Computed values

When the gas-phase dissociation AgCl(PMe3) → Ag(PMe3) + Cl is calculated with CCSD(T)//ωB97X-D3(BJ) (remark: not checked against measurements), the bond dissociation energy at 0 K is 4.53 eV. When Pb substituting for Mg (Pb_Mg) in rock-salt MgO (charge 0, atom: O with 5 Mg at 1.95 to 2.16 Å and 1 Pb at 2.34 Å, 2.3 Å from the defect) is calculated with r2SCAN ΔSCF (remark: such values missed their lab check), the core-level O 1s binding-energy shift (relative to the perfect crystal) is -0.57 eV, the initial-state part of the O 1s shift (relative to the perfect crystal) is -0.11 eV and the final-state (screening) part of the O 1s shift (relative to the perfect crystal) is -0.46 eV. We ran PBEsol ΔSCF on r2SCAN+rVV10 geometries on an N atom (in NH2; bonded to 2 H, and to 2 Cu of the surface) of the adsorbed product of the step NH3 → NH2* + H* (NH3 dissociates at a bond to H) on pristine copper (100) substrate (surface coverage 0.99 nm⁻²) (remark: the product may have lower forms) and found that its core-level N 1s binding energy (from the Fermi level, calibrated to one measured line) is 397.67 eV. We ran r²SCAN on the (42-61) twin boundary in WC-type TaN (remark: not checked against measurements) and found that its work of separation is 3.63 J/m². We ran r²SCAN on a Zn atom (bonded to 5 O; to 4 O without the defect; 3.22 Å from the defect) at an O vacancy holding one H (charge -1; as H on metal; the missing O was bonded to 3 In; nearest metals In at 1.8 Å, In at 2.0 Å, In at 3.0 Å, In at 3.5 Å and Zn at 3.5 Å) in amorphous In-Zn-O with In:Zn = 2:1 (remark: such values missed their lab check; a learned potential made the glass; it may ionize in a larger cell; metals trap two of the electrons, and in HSE06 such forms are almost never as stable as charge +1; includes a lasting rearrangement of the glass) and found that its quadrupole coupling C_Q of ⁶⁷Zn is -17.8 MHz and its field-gradient asymmetry η is 0.73. We ran detailed balance with unit sticking on rev-vdW-DF2 on RuCl4 on Al/Ru-terminated RuAl(110) (remark: this method missed its lab check on binding energies) and found that its log10 of the desorption rate constant in s⁻¹ (200 °C) is -43.6, its log10 of the desorption rate constant in s⁻¹ (300 °C) is -32.8 and its log10 of the desorption rate constant in s⁻¹ (400 °C) is -25.3. We ran r2SCAN molecular dynamics on one impact of a neutral 25 eV Kr atom on F-bearing amorphous SiO2, rearranged (normal incidence, aim point 0.1 Å from the highest-lying Si, line–atom distances 0.89 Å (F, 0.8 Å above top) and 0.10 Å (Si, 0.4 Å below top), 0 K slab) (remark: one trajectory, not a mean; a learned potential made the glass) and found that its greatest depth of the Kr (below the host's highest atom, negative above it) is -0.73 Å, its closest approach of the projectile to any F atom is 1.88 Å, its closest approach of the projectile to any O atom is 2.09 Å and its closest approach of the projectile to any Si atom is 1.89 Å. When the aqueous conversion of [WO(OH)3(H2O)2] and C6H6O2 into [WO(C6H4O2)(OH)(H2O)2] with elimination of 2 H2O (ligand, in any protonation state: catecholate) is calculated with r2SCAN-D4/SMD//B3LYP-D4 with no outer waters (remark: not checked against measurements, and ωB97M-V/SMD's mean absolute error on binding constants is 9.3 log units), the log10 of the equilibrium constant at 25 °C is 5.7. We ran GGA-PBEsol on Zr diffusion along the Σ7 (21-30)[0001] symmetric tilt grain boundary in hcp Ru (remark: the same calculation in r2SCAN missed its lab check) and found that its activation energy including any defect formation (along [0001]) is 4.12 eV and its activation energy including any defect formation (along [4-510]) is 5.30 eV. When a Zn atom (in C2H5Zn; bonded to C, and to 3 O of the surface) of the adsorbed product of the step O-H* + ZnEt2 → O-ZnEt* + C2H6 on hydroxylated (-111) surface of monoclinic HfO2 (2.3 terminal OH/nm², 2.3 bridging OH/nm², 2.3 H2O/nm²) (surface coverage 0.76 nm⁻²) is calculated with HSE06 ΔSCF on r2SCAN+rVV10 geometries (remark: its lab check passed, but had no case like this; its calibration, in a metal, may not carry over; the product may have lower forms), the core-level Zn 2p3/2 binding energy (from the vacuum level of the adsorbate-free surface, calibrated to one measured line) is 1026.26 eV. When acetylacetone (enol) adsorbed on Si(111), with one OH on each top Si atom (molecularly adsorbed at 0.87 per nm²) is calculated with RPBE-D3//r2SCAN+rVV10 (remark: not checked against measurements; an idealized termination), the adsorption energy (negative if bound) is -0.69 eV. We ran rev-vdW-DF2 on the reaction Ni(CH2CHCH2)(Cp)* → Ni(Cp)* + CH2CHCH2* on Ni-terminated δ-Ni2Si(100) (axes b < a < c) precovered with 1.9 CH2CHCH2 per nm² (slab area 1.05 × 10⁻¹⁴ cm² per cell) (remark: this method missed its lab check on clean surfaces' barriers; the layer rearranges into a higher form than its reference, and a lower one may exist; no saddle was found on the path) and found that its energy of the proposed path's top relative to the gas-phase reactant is -1.42 eV.